binary-encounter-Bethe (BEB) theory on G0W0 levels//ωB97X-D3(BJ) gives gaseous GaMe2(nBu) (name: butyldimethylgallium) (remark: not checked against measurements) a total electron-impact ionization cross section at 10 eV of 0.172 Å², a total electron-impact ionization cross section at 12 eV of 0.788 Å², a total electron-impact ionization cross section at 15 eV of 3.06 Å², a total electron-impact ionization cross section at 20 eV of 8.10 Å², a total electron-impact ionization cross section at 30 eV of 15.2 Å² and a total electron-impact ionization cross section at 50 eV of 20.8 Å².
binary-encounter-Bethe (BEB) theory on G0W0 levels//ωB97X-D3(BJ) predicts that gaseous SnCl2(AsH3) (name: (arsine)dichlorotin) (remark: not checked against measurements) has a total electron-impact ionization cross section at 10 eV of 0.157 Å², a total electron-impact ionization cross section at 12 eV of 1.14 Å², a total electron-impact ionization cross section at 15 eV of 3.92 Å², a total electron-impact ionization cross section at 20 eV of 8.40 Å², a total electron-impact ionization cross section at 30 eV of 13.7 Å² and a total electron-impact ionization cross section at 50 eV of 17.0 Å².
binary-encounter-Bethe (BEB) theory on G0W0 levels//ωB97X-D3(BJ) gives gaseous Mo(SiMe3)F5 (name: pentafluoro(trimethylsilyl)molybdenum) (remark: not checked against measurements) a total electron-impact ionization cross section at 10 eV of 0.0164 Å², a total electron-impact ionization cross section at 12 eV of 0.227 Å², a total electron-impact ionization cross section at 15 eV of 1.28 Å², a total electron-impact ionization cross section at 20 eV of 5.62 Å², a total electron-impact ionization cross section at 30 eV of 12.7 Å² and a total electron-impact ionization cross section at 50 eV of 19.4 Å².
binary-encounter-Bethe (BEB) theory on G0W0 levels//ωB97X-D3(BJ) gives gaseous PtBr (name: platinum monobromide) (remark: not checked against measurements) a total electron-impact ionization cross section at 10 eV of 0.246 Å², a total electron-impact ionization cross section at 12 eV of 1.35 Å², a total electron-impact ionization cross section at 15 eV of 3.49 Å², a total electron-impact ionization cross section at 20 eV of 6.31 Å², a total electron-impact ionization cross section at 30 eV of 9.60 Å² and a total electron-impact ionization cross section at 50 eV of 11.8 Å².
binary-encounter-Bethe (BEB) theory on G0W0 levels//ωB97X-D3(BJ) gives gaseous Sb(SiH3)2 (name: bis(silyl)antimony) (remark: not checked against measurements) a total electron-impact ionization cross section at 10 eV of 0.452 Å², a total electron-impact ionization cross section at 12 eV of 1.70 Å², a total electron-impact ionization cross section at 15 eV of 4.25 Å², a total electron-impact ionization cross section at 20 eV of 8.20 Å², a total electron-impact ionization cross section at 30 eV of 12.8 Å² and a total electron-impact ionization cross section at 50 eV of 15.0 Å².
binary-encounter-Bethe (BEB) theory on G0W0 levels//ωB97X-D3(BJ) predicts that gaseous MoS3 (name: molybdenum trisulfide) (remark: not checked against measurements) has a total electron-impact ionization cross section at 10 eV of 0.331 Å², a total electron-impact ionization cross section at 12 eV of 1.80 Å², a total electron-impact ionization cross section at 15 eV of 5.11 Å², a total electron-impact ionization cross section at 20 eV of 9.32 Å², a total electron-impact ionization cross section at 30 eV of 14.4 Å² and a total electron-impact ionization cross section at 50 eV of 17.4 Å².
binary-encounter-Bethe (BEB) theory on G0W0 levels//ωB97X-D3(BJ) predicts that gaseous CuMe (name: methylcopper) (remark: not checked against measurements) has a total electron-impact ionization cross section at 10 eV of 0.148 Å², a total electron-impact ionization cross section at 12 eV of 0.597 Å², a total electron-impact ionization cross section at 15 eV of 1.46 Å², a total electron-impact ionization cross section at 20 eV of 2.92 Å², a total electron-impact ionization cross section at 30 eV of 4.96 Å² and a total electron-impact ionization cross section at 50 eV of 6.79 Å².
binary-encounter-Bethe (BEB) theory on G0W0 levels//ωB97X-D3(BJ) predicts that gaseous Pt(CO)3(py) (name: tricarbonyl(pyridine)platinum) (remark: not checked against measurements) has a total electron-impact ionization cross section at 10 eV of 0.775 Å², a total electron-impact ionization cross section at 12 eV of 2.33 Å², a total electron-impact ionization cross section at 15 eV of 4.93 Å², a total electron-impact ionization cross section at 20 eV of 10.7 Å², a total electron-impact ionization cross section at 30 eV of 19.7 Å² and a total electron-impact ionization cross section at 50 eV of 27.5 Å².
binary-encounter-Bethe (BEB) theory on Hartree-Fock orbitals with an ωB97M-V threshold predicts that gaseous Ni(CO)2(NH3) (name: amminedicarbonylnickel) (remark: not checked against measurements; its ionization threshold is unsure) has a total electron-impact ionization cross section at 10 eV of 0.449 Å², a total electron-impact ionization cross section at 12 eV of 0.828 Å² and a total electron-impact ionization cross section at 15 eV of 1.47 Å².
binary-encounter-Bethe (BEB) theory on G0W0 levels//ωB97X-D3(BJ) gives gaseous CoO (name: cobalt monoxide) (remark: not checked against measurements) a total electron-impact ionization cross section at 10 eV of 0.0992 Å², a total electron-impact ionization cross section at 12 eV of 0.470 Å², a total electron-impact ionization cross section at 15 eV of 1.21 Å², a total electron-impact ionization cross section at 20 eV of 2.32 Å², a total electron-impact ionization cross section at 30 eV of 3.79 Å² and a total electron-impact ionization cross section at 50 eV of 5.19 Å².
binary-encounter-Bethe (BEB) theory on G0W0 levels//ωB97X-D3(BJ) gives gaseous CClBr2I (name: dibromochloroiodomethane) (remark: not checked against measurements) a total electron-impact ionization cross section at 10 eV of 0.0139 Å², a total electron-impact ionization cross section at 12 eV of 1.24 Å², a total electron-impact ionization cross section at 15 eV of 4.32 Å², a total electron-impact ionization cross section at 20 eV of 9.08 Å², a total electron-impact ionization cross section at 30 eV of 14.9 Å² and a total electron-impact ionization cross section at 50 eV of 18.8 Å².
binary-encounter-Bethe (BEB) theory on G0W0 levels//ωB97X-D3(BJ) predicts that gaseous Ti(SiH3)(NMe2)3 (name: tris(dimethylamido)(silyl)titanium) (remark: not checked against measurements) has a total electron-impact ionization cross section at 10 eV of 1.12 Å², a total electron-impact ionization cross section at 12 eV of 2.88 Å², a total electron-impact ionization cross section at 15 eV of 6.72 Å², a total electron-impact ionization cross section at 20 eV of 14.7 Å², a total electron-impact ionization cross section at 30 eV of 25.8 Å² and a total electron-impact ionization cross section at 50 eV of 34.1 Å².
binary-encounter-Bethe (BEB) theory on Hartree-Fock orbitals with an ωB97M-V threshold predicts that gaseous ScEt2(OH) (name: diethyl(hydroxo)scandium) (remark: not checked against measurements) has a total electron-impact ionization cross section at 10 eV of 0.523 Å², a total electron-impact ionization cross section at 12 eV of 1.25 Å², a total electron-impact ionization cross section at 15 eV of 2.82 Å², a total electron-impact ionization cross section at 20 eV of 6.41 Å², a total electron-impact ionization cross section at 30 eV of 11.6 Å² and a total electron-impact ionization cross section at 50 eV of 15.9 Å².
binary-encounter-Bethe (BEB) theory on G0W0 levels//ωB97X-D3(BJ) predicts that gaseous 1-C4H8 (name: 1-butene) (remark: not checked against measurements) has a total electron-impact ionization cross section at 10 eV of 0.0165 Å², a total electron-impact ionization cross section at 12 eV of 0.311 Å², a total electron-impact ionization cross section at 15 eV of 1.34 Å², a total electron-impact ionization cross section at 20 eV of 3.83 Å², a total electron-impact ionization cross section at 30 eV of 7.58 Å² and a total electron-impact ionization cross section at 50 eV of 10.6 Å².
binary-encounter-Bethe (BEB) theory on G0W0 levels//ωB97X-D3(BJ) gives gaseous HfF3 (name: hafnium trifluoride) (remark: not checked against measurements) a total electron-impact ionization cross section at 10 eV of 0.232 Å², a total electron-impact ionization cross section at 12 eV of 0.476 Å², a total electron-impact ionization cross section at 15 eV of 0.763 Å², a total electron-impact ionization cross section at 20 eV of 2.12 Å², a total electron-impact ionization cross section at 30 eV of 4.31 Å² and a total electron-impact ionization cross section at 50 eV of 6.44 Å².
binary-encounter-Bethe (BEB) theory on G0W0 levels//ωB97X-D3(BJ) predicts that gaseous SiMe3(SMe) (name: (methanethiolato)trimethylsilane) (remark: not checked against measurements) has a total electron-impact ionization cross section at 10 eV of 0.255 Å², a total electron-impact ionization cross section at 12 eV of 1.12 Å², a total electron-impact ionization cross section at 15 eV of 3.29 Å², a total electron-impact ionization cross section at 20 eV of 8.28 Å², a total electron-impact ionization cross section at 30 eV of 15.0 Å² and a total electron-impact ionization cross section at 50 eV of 19.9 Å².
binary-encounter-Bethe (BEB) theory on G0W0 levels//ωB97X-D3(BJ) gives gaseous Cr(CO)6 (name: hexacarbonylchromium) (remark: not checked against measurements) a total electron-impact ionization cross section at 10 eV of 0.485 Å², a total electron-impact ionization cross section at 12 eV of 1.05 Å², a total electron-impact ionization cross section at 15 eV of 1.90 Å², a total electron-impact ionization cross section at 20 eV of 5.43 Å², a total electron-impact ionization cross section at 30 eV of 12.2 Å² and a total electron-impact ionization cross section at 50 eV of 18.8 Å².
binary-encounter-Bethe (BEB) theory on G0W0 levels//ωB97X-D3(BJ) gives gaseous Mo(NtBu)2(OH)2 (name: bis(tert-butylimido)dihydroxomolybdenum) (remark: not checked against measurements) a total electron-impact ionization cross section at 10 eV of 0.307 Å², a total electron-impact ionization cross section at 12 eV of 1.32 Å², a total electron-impact ionization cross section at 15 eV of 4.95 Å², a total electron-impact ionization cross section at 20 eV of 13.2 Å², a total electron-impact ionization cross section at 30 eV of 24.9 Å² and a total electron-impact ionization cross section at 50 eV of 34.7 Å².
binary-encounter-Bethe (BEB) theory on G0W0 levels//ωB97X-D3(BJ) predicts that gaseous EtCp (name: ethylcyclopentadienyl radical) (remark: not checked against measurements) has a total electron-impact ionization cross section at 10 eV of 0.563 Å², a total electron-impact ionization cross section at 12 eV of 1.19 Å², a total electron-impact ionization cross section at 15 eV of 3.03 Å², a total electron-impact ionization cross section at 20 eV of 6.89 Å², a total electron-impact ionization cross section at 30 eV of 12.6 Å² and a total electron-impact ionization cross section at 50 eV of 17.1 Å².
binary-encounter-Bethe (BEB) theory on G0W0 levels//ωB97X-D3(BJ) predicts that gaseous SeH(NEtMe) (name: (ethylmethylamido)hydridoselenium) (remark: not checked against measurements) has a total electron-impact ionization cross section at 10 eV of 0.363 Å², a total electron-impact ionization cross section at 12 eV of 1.15 Å², a total electron-impact ionization cross section at 15 eV of 2.92 Å², a total electron-impact ionization cross section at 20 eV of 6.58 Å², a total electron-impact ionization cross section at 30 eV of 11.7 Å² and a total electron-impact ionization cross section at 50 eV of 15.6 Å².
binary-encounter-Bethe (BEB) theory on G0W0 levels//ωB97X-D3(BJ) predicts that gaseous SbCl3(PH3) (name: trichloro(phosphine)antimony) (remark: not checked against measurements) has a total electron-impact ionization cross section at 10 eV of 0.000502 Å², a total electron-impact ionization cross section at 12 eV of 0.684 Å², a total electron-impact ionization cross section at 15 eV of 3.60 Å², a total electron-impact ionization cross section at 20 eV of 8.79 Å², a total electron-impact ionization cross section at 30 eV of 15.3 Å² and a total electron-impact ionization cross section at 50 eV of 19.7 Å².
binary-encounter-Bethe (BEB) theory on G0W0 levels//ωB97X-D3(BJ) gives gaseous AsMe2(OtBu) (name: (tert-butoxy)dimethylarsine) (remark: not checked against measurements) a total electron-impact ionization cross section at 10 eV of 0.285 Å², a total electron-impact ionization cross section at 12 eV of 1.01 Å², a total electron-impact ionization cross section at 15 eV of 3.30 Å², a total electron-impact ionization cross section at 20 eV of 8.83 Å², a total electron-impact ionization cross section at 30 eV of 16.7 Å² and a total electron-impact ionization cross section at 50 eV of 23.0 Å².
binary-encounter-Bethe (BEB) theory on G0W0 levels//ωB97X-D3(BJ) predicts that gaseous AsS2 (name: arsenic disulfide) (remark: not checked against measurements) has a total electron-impact ionization cross section at 10 eV of 0.104 Å², a total electron-impact ionization cross section at 12 eV of 1.05 Å², a total electron-impact ionization cross section at 15 eV of 3.19 Å², a total electron-impact ionization cross section at 20 eV of 6.16 Å², a total electron-impact ionization cross section at 30 eV of 9.70 Å² and a total electron-impact ionization cross section at 50 eV of 11.8 Å².
binary-encounter-Bethe (BEB) theory on G0W0 levels//ωB97X-D3(BJ) predicts that gaseous MoHCl (name: chlorohydridomolybdenum) (remark: not checked against measurements) has a total electron-impact ionization cross section at 10 eV of 0.265 Å², a total electron-impact ionization cross section at 12 eV of 0.985 Å², a total electron-impact ionization cross section at 15 eV of 2.89 Å², a total electron-impact ionization cross section at 20 eV of 5.44 Å², a total electron-impact ionization cross section at 30 eV of 8.33 Å² and a total electron-impact ionization cross section at 50 eV of 10.2 Å².